DFT results

| Crystal | Symmetry | Theory | Remark | Result |
|---|---|---|---|---|
| P4mm PbTiO₃(210)/I4/mmm Ba₂PbO₄(001) interface | - | r2SCAN+rVV10 with HSE06 band edges | - | VBM of PbTiO₃ relative to Ba₂PbO₄ 1.50 eV; CBM of PbTiO₃ relative to Ba₂PbO₄ 1.95 eV |
| R3c Ag₃AsSe₃(112̄0)/P6₃mc CdBr₂(0001) [4H polytype] interface | - | r2SCAN+rVV10 with HSE06 band edges | - | VBM of Ag₃AsSe₃ relative to CdBr₂ 2.85 eV; CBM of Ag₃AsSe₃ relative to CdBr₂ 0.305 eV |
| P3̄m1 La₂O₃(011̄1)/I4̄2d AgAlTe₂(101) interface, coincidence cell 2 | - | r2SCAN+rVV10 with HSE06 band edges | - | VBM of La₂O₃ relative to AgAlTe₂ -2.48 eV; CBM of La₂O₃ relative to AgAlTe₂ 0.836 eV |
| Fm3̄m ScS(100)/Fm3̄m SrO(100) | - | r2SCAN+rVV10 | this method failed a lab check: work of separation | W_sep 1.24 J/m² |
| Pm3̄m ThTe(110)/Pm3̄m Ca₃PN(110) | - | r2SCAN+rVV10 | - | minimum interfacial distance 2.13 Å; interface dipole 1.56 eV |
| Nb₃GaC | Pm3̄m, No. 221 | r²SCAN | - | volume 15.7 Å³ per atom |
| I4/mmm SrGa₄(101)/P6₃/mmc MoS₂(0001) | - | r2SCAN+rVV10 | this method failed a lab check: work of separation | W_sep 0.869 J/m² |
| Pa3̄ RuS₂(100)/P4/nmm SnO(001) | - | r2SCAN+rVV10 | - | W_sep 1.36 J/m²; minimum interfacial distance 2.65 Å; interface dipole 1.14 eV |
| P4/nmm ThOTe(001)/Fd3̄m Ge(100) | - | r2SCAN+rVV10 | - | W_sep 0.860 J/m²; minimum interfacial distance 3.20 Å; interface dipole 0.274 eV |
| ZrNbGe | I4/mmm, No. 139 | r²SCAN | - | magnetization M 0.00 μB per atom |
| Mo₀.₂₅W₀.₇₅Se₂/MoSSe heterobilayer | - | r2SCAN+rVV10 with HSE06 band edges | this method failed a lab check: barrier for holes | VBM of MoSSe relative to Mo₀.₂₅W₀.₇₅Se₂ -0.254 eV |
| Fm3̄m SrF₂(111)/P6₃mc CdS(101̄0) interface | - | r2SCAN+rVV10 with HSE06 band edges | - | VBM of SrF₂ relative to CdS -3.65 eV; CBM of SrF₂ relative to CdS 3.23 eV |